We ran mBEEF on a (010) slab of Au2Ca2Ba [No. 36] (film thickness 14.6 Å) and found that its workfunction is 2.77 eV.
We ran r2SCAN on a 2D sheet of Sn2Se3 [No. 166] (number of layers: 1) (remark: doubtful) and found that its workfunction is 5.06 eV.
We ran optB88-vdW on a (101) slab of Ni5Sc4Ca [No. 123] (film thickness 12.4 Å) and found that its workfunction is 2.93 eV.
When a (001) slab of VTiGe [No. 129] (film thickness 7.0 Å) is calculated with PBEsol, the workfunction is 3.37 eV.
We ran rev-vdW-DF2 on a sheet of ZrTe2 [P63mc] (3 layers) (remark: doubtful: the result may have an error that comes from the set-up or the analysis) and found that its workfunction is 5.08 eV.
When a (110) slab of W2NbTa [No. 123] (film thickness 9.1 Å) is calculated with HSE06, the workfunction is 4.86 eV.
When the (100) surface of Pt2CuGa [I4/mmm] (6.0 Å film) is calculated with r²SCAN+SOC, the workfunction is 4.94 eV.
We ran HSE06 on the (100) surface of Zr2PtNi2 [P4/mbm] (10.3 Å film) and found that its workfunction is 3.66 eV.
When a (110) surface slab of BiGaPt2Hf2 (around 9 Å in thickness) is calculated with SG4, the workfunction is 3.96 eV.
When a (010) slab of WNb [No. 38] (film thickness 9.6 Å) is calculated with PBEsol, the workfunction is 4.13 eV.
When a (100) slab of FeRuSi [No. 63] (film thickness 5.7 Å) is calculated with LDA, the workfunction is 5.15 eV.
We ran HSEsol on the (100) surface of HfZrMo [I4mm] (6.7 Å film) (remark: doubtful: the cells may differ in a second way, such as a distortion that only some of them made, so their differences needn't come from the stated change) and found that its workfunction is 3.37 eV.